1. (101) face of α-cristobalite (SiO2) bearing 4.9 single silanols (≡Si–OH) per square nanometre, reaction O-Zr(C5H5)(NMe2)2* + H2 → O-ZrH(C5H5)(NMe2)* + HNMe2 (co-reactant's ligand exchange; following O-H* + ZrCp(NMe2)3 → O-Zr(C5H5)(NMe2)2* + HNMe2; the grafted Zr is bonded to one O of the surface), simulation box cross-sectional area: 1.63 nm2: transition-state theory on rev-vdW-DF2//r²SCAN+rVV10 (remark: r2SCAN+rVV10 missed its lab check on barriers) common logarithm of the reaction rate in s⁻¹ per open site under 1 Torr of reactant gas at 100 °C -8.8, common logarithm of the reaction rate in s⁻¹ per open site under 1 Torr of reactant gas at 200 °C -6.0, common logarithm of the reaction rate in s⁻¹ per open site under 1 Torr of reactant gas at 300 °C -4.2, common logarithm of the reaction rate in s⁻¹ per open site under 1 Torr of reactant gas at 400 °C -2.9